[r²SCAN+rVV10] triclinic Al3CaTlSi5O16 (P-1, #2): magnetic moment = 0.00 μB per atom
[r²SCAN] SmCuAl3 (P4/nmm) (remark: 4f moments left out): magnetic moment = 0.02 μB per atom
[GGA-PBEsol] rhombohedral ScMg2BiO6 (R3, #146): magnetic moment = 0.00 μB per atom
[r²SCAN] tetragonal Co2YP2 (I4/mmm, #139) (remark: the magnetic order is undecided): magnetic moment = 0.00 μB per atom
[r²SCAN] monoclinic Hf3GeNbO18As3 (Cm, #8): magnetic moment = 0.00 μB per atom
[r²SCAN] orthorhombic RbSiTe2 (Fmm2, #42): magnetic moment = 0.00 μB per atom
[r²SCAN] Hf3Zr3Mo4N6S8Br4F2 (R3): magnetic moment = 0.00 μB per atom
[r²SCAN] triclinic Cs10Si4Te3 (P1, #1): magnetic moment = 0.00 μB per atom